Task: estimate the DFT (r2SCAN) result for a Mg-for-In substitution (site 2 of 4) in ordered In0.8Al0.2As0.2Sb0.8 (P1) (substituted fraction x = 1/12).
Answer: cell parameter a 4.495 Å, unit-cell edge length b 6.373 Å, lattice parameter c 11.93 Å, average bond length at the dopant site (4 nearest neighbors) 2.782 Å and ΔV/V (per-atom volumes) -0.446 %

Task: estimate the DFT (r2SCAN) result for Ba3Fe2InO9 (P-3m1).
Answer: cell parameter a 5.664 Å and lattice parameter c 6.962 Å

Q: What does DFT (r2SCAN) give for a Lu-for-Cd substitution in rock salt cadmium sulfide (x_Lu = 12.5%)?
A: The cell parameter a is 5.482 Å, the average bond length at the dopant site (6 nearest neighbors) is 2.720 Å and the ΔV/V (per-atom volumes) is 1.598 %.

Task: estimate the DFT (r2SCAN) result for a Cl-for-S substitution (site 2 of 5) in ordered PbS0.625Se0.375 (Pm) (substituted fraction x = 1/10).
Answer: cell parameter a 7.412 Å, unit-cell edge length b 4.304 Å, lattice parameter c 14.22 Å, average bond length at the dopant site (6 nearest neighbors) 3.116 Å and ΔV/V (per-atom volumes) 0.922 %

Q: What does DFT (r2SCAN) give for a Ba-for-Sr substitution in Sr2Ca6RhAg (Fm-3m) (substituted fraction x = 1/8)?
A: The cell parameter a is 11.62 Å, the average bond length at the dopant site (12 nearest neighbors) is 4.147 Å and the ΔV/V (per-atom volumes) is 0.279 %.

Q: What does DFT (r2SCAN) give for Zr4C2SbAs (P-6m2)?
A: The cell parameter a is 3.462 Å and the lattice parameter c is 13.30 Å.

Task: estimate the DFT (r2SCAN) result for P substituting for Ge in thortveitite-type In2Ge2O7 (C2/m) (1 in 8).
Answer: cell parameter a 6.715 Å, unit-cell edge length b 8.856 Å, lattice parameter c 4.906 Å, average bond length at the dopant site (4 nearest neighbors) 1.547 Å and ΔV/V (per-atom volumes) -0.216 %

Q: What does DFT (r2SCAN) give for a Mn-for-Ni substitution (next to 1 Ge, 3 Ni, 6 Ru and 4 Si) in Ru2Ni5Ge2Si2 (P3m1) (substituted fraction x = 1/15)?
A: The cell parameter a is 3.957 Å, the lattice parameter c is 10.13 Å, the average bond length at the dopant site (14 nearest neighbors) is 2.665 Å and the ΔV/V (per-atom volumes) is 0.929 %.